Simulation summary

Q: What does rev-vdW-DF2 give for an ordered monolayer of the carboxylic acid C11H5F17O2 (R-COOH → RCOO* + H*, R = 1H,1H,2H,2H-perfluorodecyl, H* on a surface anion) on bare m-WO3(001) surface (3.69 molecules per nm², 2 per cell) (remark: this kind of calculation missed its lab check; such tilts were far too large; protons moved, so the layer isn't quite the equation's product)?
A: The mean tilt of the tails from the surface normal is 23 degrees.

Task: estimate the rev-vdW-DF2 result for an ordered monolayer of the thiol C11H24OS (R-SH → RS* + H*, R = 11-hydroxyundecyl, H* on a surface anion) on adsorbate-free anatase TiO2(101) (3.45 molecules per nm², 2 per cell) (remark: this kind of calculation missed its lab check; such tilts were far too large; protons moved, so the layer isn't quite the equation's product).
Answer: mean tilt of the tails from the surface normal 50.5 degrees

Q: What does rev-vdW-DF2 give for an ordered monolayer of the carboxylic acid C19H38O2 (R-COOH → RCOO* + ½ H2, R = octadecyl) on bare Mo(110) substrate (4.09 molecules per nm², 2 per cell) (remark: this kind of calculation missed its lab check; such tilts were far too large; a carboxylate has bent over, and binds through its carbon too)?
A: The mean tilt of the tails from the surface normal is 46.5 degrees.

Task: estimate the rev-vdW-DF2 result for an ordered monolayer of the amine C8H19N (R-NH2 → RNH2*, R = octyl) on bare Cu(100) substrate (5.26 molecules per nm², 2 per cell) (remark: this kind of calculation missed its lab check; such tilts were far too large).
Answer: mean tilt of the tails from the surface normal 21 degrees

Q: What does rev-vdW-DF2 give for an ordered monolayer of the carboxylic acid C19H38O2 (R-COOH → RCOO* + H*, R = octadecyl, H* on a surface anion) on clean α-Al2O3(0001) surface (3.41 molecules per nm², 2 per cell) (remark: this kind of calculation missed its lab check; such tilts were far too large)?
A: The mean tilt of the tails from the surface normal is 53 degrees.

Q: What does rev-vdW-DF2 give for an ordered monolayer of the thiol C8H18S (R-SH → RS* + ½ H2, R = octyl) on bare Ag(111) substrate (5.56 molecules per nm², 2 per cell) (remark: this kind of calculation missed its lab check; without the metal adatoms that real thiolates bind; such tilts were far too large)?
A: The mean tilt of the tails from the surface normal is 14 degrees.

Task: estimate the rev-vdW-DF2 result for an ordered monolayer of the alkyne C10H18 (Si-H* + R-C≡CH → Si-CH=CHR*, R = octyl) on (111)-oriented silicon passivated with one hydrogen atom on each topmost atom (3.13 molecules per nm², 2 per cell) (remark: this kind of calculation missed its lab check; such tilts were far too large).
Answer: mean tilt of the tails from the surface normal 55.5 degrees

Task: estimate the rev-vdW-DF2 result for an ordered monolayer of the amine C6H7N (R-NH2 → RNH2*, R = phenyl) on bare W(110) substrate (4.72 molecules per nm², 2 per cell) (remark: this kind of calculation missed its lab check; such tilts were far too large).
Answer: mean tilt of the tails from the surface normal 34 degrees

Q: What does rev-vdW-DF2 give for an ordered monolayer of the thiol C18H38S (R-SH → RS* + H*, R = octadecyl, H* on a surface anion) on bare wurtzite ZnO(10-10) (3.98 molecules per nm², 2 per cell) (remark: this kind of calculation missed its lab check; such tilts were far too large)?
A: The mean tilt of the tails from the surface normal is 46 degrees.

Q: What does rev-vdW-DF2 give for an ordered monolayer of the thiol C12H26S (R-SH → RS* + H*, R = dodecyl, H* on a surface anion) on pristine GaN(10-10) (2.43 molecules per nm², 2 per cell) (remark: this kind of calculation missed its lab check; such tilts were far too large)?
A: The mean tilt of the tails from the surface normal is 63.5 degrees.

Q: What does rev-vdW-DF2 give for an ordered monolayer of the carboxylic acid C19H38O2 (R-COOH → RCOO* + H*, R = octadecyl, H* on a surface anion) on bare m-HfO2(-111) surface (4.58 molecules per nm², 2 per cell) (remark: this kind of calculation missed its lab check; such tilts were far too large)?
A: The mean tilt of the tails from the surface normal is 41.5 degrees.

Q: What does rev-vdW-DF2 give for an ordered monolayer of the sulfonic acid C8H18O3S (R-SO3H → RSO3* + H*, R = octyl, H* on a surface anion) on bare Cu2O(111) (4.84 molecules per nm², 3 per cell) (remark: this kind of calculation missed its lab check; such tilts were far too large; a non-stoichiometric surface may be more stable; not every molecule is bonded to the surface; protons moved, so the layer isn't quite the equation's product; includes a rearrangement of the surface)?
A: The mean tilt of the tails from the surface normal is 24.3 degrees.

Q: What does rev-vdW-DF2 give for an ordered monolayer of the thiol C8H18S (R-SH → RS* + ½ H2, R = octyl) on pristine TiN(100) (4.48 molecules per nm², 2 per cell) (remark: this kind of calculation missed its lab check; such tilts were far too large)?
A: The mean tilt of the tails from the surface normal is 40.5 degrees.

Q: What does rev-vdW-DF2 give for an ordered monolayer of the thiol C18H38S (R-SH → RS* + ½ H2, R = octadecyl) on bare Au(111) substrate (5.49 molecules per nm², 2 per cell) (remark: this kind of calculation missed its lab check; without the metal adatoms that real thiolates bind; such tilts were far too large; without the herringbone reconstruction)?
A: The mean tilt of the tails from the surface normal is 21 degrees.

Task: estimate the rev-vdW-DF2 result for an ordered monolayer of the silanetriol C12H12O3Si (O-H* + R-Si(OH)3 → O-Si(OH)2R* + H2O, R = biphenyl-4-yl) on OH/NH-terminated β-Si3N4(0001) (6.0 and 6.0 nm⁻², respectively) (4 molecules per nm², 2 per cell) (remark: this kind of calculation missed its lab check; such tilts were far too large; the silanes aren't cross-linked).
Answer: mean tilt of the tails from the surface normal 23 degrees

Q: What does rev-vdW-DF2 give for an ordered monolayer of the alkyne C6H10 (R-C≡CH → RCC* + ½ H2, R = butyl) on bare Ru(0001) (4.54 molecules per nm², 2 per cell) (remark: this kind of calculation missed its lab check; such tilts were far too large)?
A: The mean tilt of the tails from the surface normal is 45.5 degrees.